compound & symmetry & method & modulus of rigidity [GPa] & modulus of elasticity [GPa] \\
\hline
ScNiGa5 & P4/mmm & DFT (r2SCAN) & 48 & 124 \\
ScHf2V2F15 & R3c & r2SCAN+U & 18.6 & 32 \\
Na2B3 & I4/mmm & r2SCAN+rVV10 & 50 & 114 \\
Rh4Pt4Sb & Cmmm & DFT (r2SCAN) & 85.6 & 228 \\
LuSbO4 & I41md & DFT (r2SCAN) & 74 & 195 \\
Ce2AuN2Br & P4/nmm & DFT (r2SCAN) & 26 & 64 \\
sodium manganese(III) oxide & Pnma & r2SCAN+U & 47.5 & 119 \\
FeRh2Zn & Fm-3m & DFT (r2SCAN) & 91.2 & 239 \\